When the reaction O-H* + MoCl5 → O-MoCl4* + HCl at a full inhibitor layer of (dimethylamino)trimethylsilane (bound by SiMe3(NMe2) + H* → SiC3H9* + C2H7N; 2.7 per nm²), less one molecule per cell, on amorphous Al2O3 film surface with an areal OH density of 7.2/nm² (1.11 nm² supercell, gas pressure 10 Pa) is calculated with transition-state theory on r2SCAN+rVV10 (remark: not checked against measurements; one patch of a glass that a learned potential made; the slab has a lower form; with estimated vibrations), the Arrhenius activation energy for reaction from the adsorbed state (400 °C) is 0.15 eV, the log10 of the prefactor of the reaction from the adsorbed state in s⁻¹ at 400 °C is 13.2, the decadic logarithm of the rate coefficient in s⁻¹ for reaction out of the adsorbed state at 400 °C is 12.1, the log10(k_rev/s⁻¹) at 400 °C is 11.5 and the log10 γ (γ = reaction probability per collision) at 400 °C is 0.0.

When the reaction InMe3 → InMe2* + Me* (InMe3 = trimethylindium) on bare (100) face of TiN (1.16 nm² supercell, gas pressure 10 Pa) is calculated with transition-state theory on rev-vdW-DF2//r2SCAN+rVV10 (remark: this method missed its lab check on sticking probabilities; a structure isn't fully relaxed), the Arrhenius activation energy for reaction from the adsorbed state (250 °C) is 0.62 eV, the decadic logarithm of the rate coefficient in s⁻¹ for reaction out of the adsorbed state at 250 °C is 7.0, the log10(k_rev/s⁻¹) at 250 °C is 9.9 and the log10 of the forward turnover frequency in s⁻¹ at 250 °C, neglecting the reverse reaction is 3.1.

We ran transition-state theory on rev-vdW-DF2//r2SCAN+rVV10 on the reaction [C2H3O2]* + MoCl5 → Cl* + [C2H3O2]MoCl4 at a full inhibitor layer of acetic acid (bound by AcOH + OH* → C2H3O2* + H2O; 0.7 per nm²) on SiOCH model surface of methylated a-SiO2 (2.8 Si-CH3/nm², 1.4 OH/nm²) (1.45 nm² supercell, gas pressure 10 Pa) (remark: not checked against measurements; from a constrained structure, not a true saddle; one patch of a glass that a learned potential made; the slab may have a lower form; with estimated vibrations) and found that its Arrhenius activation energy for reaction from the adsorbed state (400 °C) is 1.08 eV, its decadic logarithm of the rate coefficient in s⁻¹ for reaction out of the adsorbed state at 400 °C is 3.7, its log10(k_rev/s⁻¹) at 400 °C is 6.5 and its log10 γ (γ = reaction probability per collision) at 400 °C is -10.5.

When the reaction [C5H7O2]* + HfCp(NMe2)3 → NMe2* + [C5H7O2]Hf(C5H5)(NMe2)2 (HfCp(NMe2)3 = (cyclopentadienyl)tris(dimethylamido)hafnium) at a full inhibitor layer of acetylacetone (enol) (bound by Hacac + NH2* → C5H7O2* + NH3; 3.4 per nm²) on NH2/NH-terminated amorphous Si3N4 (4.3 NH2/nm², 4.3 NH/nm²) (1.16 nm² supercell, gas pressure 10 Pa) is calculated with transition-state theory on r2SCAN+rVV10 (remark: not checked against measurements; a structure isn't fully relaxed; from a constrained structure, not a true saddle; its edge-sharing tetrahedra may be unusually reactive; one patch of a glass that a learned potential made; other bonds change too; the slab has a lower form; with estimated vibrations), the Arrhenius activation energy for reaction from the adsorbed state (250 °C) is 5.38 eV, the log10 of the prefactor of the reaction from the adsorbed state in s⁻¹ at 250 °C is 13.1, the decadic logarithm of the rate coefficient in s⁻¹ for reaction out of the adsorbed state at 250 °C is -38.7 and the log10 γ (γ = reaction probability per collision) at 250 °C is -53.5.

We ran transition-state theory on rev-vdW-DF2//r2SCAN+rVV10 on the reaction Hf(MeCp)2Me(OMe) → C14H19HfO* + H* (by C-H scission; Hf(MeCp)2Me(OMe) = methoxo(methyl)bis(methylcyclopentadienyl)hafnium) at a full inhibitor layer of bis(dimethylamino)dimethylsilane (bound by SiMe2(NMe2)2 → SiC4H12N* + C2H6N*; 1.3 per nm²) on clean W(110) surface (1.48 nm² supercell, gas pressure 10 Pa) (remark: not checked against measurements; the inhibitors move aside, over an unknown barrier; with estimated vibrations) and found that its Arrhenius activation energy for reaction from the adsorbed state (250 °C) is 1.06 eV, its decadic logarithm of the rate coefficient in s⁻¹ for reaction out of the adsorbed state at 250 °C is 0.5, its log10(k_rev/s⁻¹) at 250 °C is 4.5 and its log10 γ (γ = reaction probability per collision) at 250 °C is -12.8.

When the reaction Hf(NMe2)4 → HfC8H24N4(H)* (in which the surface's O-H bond parts, with what it took from the surface in brackets; Hf(NMe2)4 = tetrakis(dimethylamido)hafnium) at a full inhibitor layer of trimethoxy(propyl)silane (bound by Si(nPr)(OMe)3 + H* → SiC5H13O2* + CH4O; 2.5 per nm²) on amorphous HfO2 film surface with an areal OH density of 6.7/nm² (1.19 nm² supercell, gas pressure 10 Pa) is calculated with transition-state theory on optB88-vdW//r2SCAN+rVV10 (remark: not checked against measurements; an unconfirmed saddle; one patch of a glass that a learned potential made; with estimated vibrations), the Arrhenius activation energy for reaction from the adsorbed state (250 °C) is 1.16 eV, the decadic logarithm of the rate coefficient in s⁻¹ for reaction out of the adsorbed state at 250 °C is -1.3, the log10(k_rev/s⁻¹) at 250 °C is 11.3 and the log10 of the forward turnover frequency in s⁻¹ at 250 °C, neglecting the reverse reaction is -8.6.

We ran transition-state theory on rev-vdW-DF2//r2SCAN+rVV10 on the reaction SiMe2(nOct)(NMe2) → C12H28NSi* + H* (by C-H scission; SiMe2(nOct)(NMe2) = (dimethylamino)dimethyl(octyl)silane) on bare Mo(110) (1.54 nm² cell, gas at 10 Pa) (remark: this method missed its lab check on sticking probabilities; crowded by its periodic images) and found that its Arrhenius activation energy for reaction from the adsorbed state (250 °C) is 0.34 eV, its decadic logarithm of the rate coefficient in s⁻¹ for reaction out of the adsorbed state at 250 °C is 9.2, its log10(k_rev/s⁻¹) at 250 °C is 2.9 and its log10 γ (γ = reaction probability per collision) at 250 °C is 0.0.

When the reaction Ru(tmm)(CO)3 → C7H5O3Ru* + H* (by C-H scission; Ru(tmm)(CO)3 = tricarbonyl(trimethylenemethane)ruthenium) at a full inhibitor layer of 1,3-dimethylimidazol-2-ylidene (bound by IMe → C5H7N2* + ½ H2; 3.8 per nm²), less one molecule per cell, on clean Ru(0001) surface (1.57 nm² supercell, gas pressure 10 Pa) is calculated with transition-state theory on rev-vdW-DF2//r2SCAN+rVV10 (remark: not checked against measurements; from a constrained structure, not a true saddle; the top may be a constrained point on the way into the layer; with estimated vibrations), the Arrhenius activation energy for reaction from the adsorbed state (250 °C) is 0.93 eV, the decadic logarithm of the rate coefficient in s⁻¹ for reaction out of the adsorbed state at 250 °C is 3.5, the log10(k_rev/s⁻¹) at 250 °C is 2.9 and the log10 γ (γ = reaction probability per collision) at 250 °C is -8.4.